Computed values

1. 2H-tungsten disulphide, gold interstitial: HSE06 (remark: a lower state may be missing; this method missed its lab check) highest thermodynamically stable charge state 1 e, lower limit of the stable charge states -1 e
2. hafnia (HfO₂) (#137), magnesium on the hafnium site: r2SCAN with HSE06 band edges (remark: a further charge may be stable) highest thermodynamically stable charge state 2 e, lower limit of the stable charge states -2 e
3. α-gallium(III) oxide, iron interstitial: HSE06 (remark: a lower state may be missing; a further charge may be stable; this method missed its lab check) highest thermodynamically stable charge state 4 e, lower limit of the stable charge states 0.00 e
4. sinoite (disilicon dinitride oxide), platinum on the silicon site: HSE06 highest thermodynamically stable charge state 1 e, lower limit of the stable charge states -4 e
5. Al₇BN₈ (#8), zirconium on the aluminum site, chemically ordered alloy, 4b site, 4 N neighbors, mean bond length 1.90 Å: DD-RSH-CAM (remark: a further charge may be stable; this method missed its lab check) highest thermodynamically stable charge state 1 e
6. zinc-blende GeSi (#216), carbon interstitial: DD-RSH-CAM (remark: a lower state may be missing; this method missed its lab check) highest thermodynamically stable charge state 1 e, lower limit of the stable charge states -1 e
7. tellurantimony (antimony(III) telluride), germanium on the tellurium site, at the 6c position, 3 × Sb at ⟨d⟩ = 3.00 Å: r2SCAN+rVV10 with HSE06 band edges (remark: a further charge may be stable; this method missed its lab check) highest thermodynamically stable charge state 0.00 e, lower limit of the stable charge states -2 e
8. molybdenite (molybdenum disulphide) (#194), nickel on the molybdenum site: r2SCAN+rVV10 with HSE06 band edges (remark: a further charge may be stable; a charge may not be stable; this method missed its lab check) highest thermodynamically stable charge state 1 e
9. InAl₇N₈ (#8), potassium on the aluminum site, ordered-alloy cell, site 2a, N coordination number 4, mean interatomic distance to these N atoms 1.91 Å: r2SCAN with HSE06 band edges (remark: a lower state may be missing; a further charge may be stable) highest thermodynamically stable charge state 0.00 e, lower limit of the stable charge states -2 e
10. c-boron nitride, tantalum on the boron site: DD-RSH-CAM highest thermodynamically stable charge state 2 e, lower limit of the stable charge states 0.00 e
11. tetragonal BTO (#99), nitrogen interstitial: r2SCAN with HSE06 band edges (remark: the perfect host is probably unstable at 0 K; a lower state may be missing; a further charge may be stable) highest thermodynamically stable charge state 3 e, lower limit of the stable charge states -1 e
12. wurtzite zinc(II) oxide (#186), carbon on the oxygen site: DD-RSH-CAM (remark: a further charge may be stable) highest thermodynamically stable charge state 4 e, lower limit of the stable charge states -1 e